ωB97X-D3(BJ) run on the reactant complex of the gas-phase oxidative addition RhCl3 + PH3 → RhH(PH2)Cl3, singlet finished: Hirshfeld fragment charge (first reactant) = -0.39 e